rev-vdW-DF2 predicts that solid-state Zr(C12H22N2Si2)2 (molecular crystal in the C2/c structure, primitive cell of 2 formula units) has a mean Zr-N bond length of 2.087 Å, a mean Zr-C bond length of 2.917 Å, a shortest intermolecular C-H contact of 2.59 Å, a shortest intermolecular H-H contact of 2.31 Å and a shortest intermolecular C-C contact of 3.53 Å.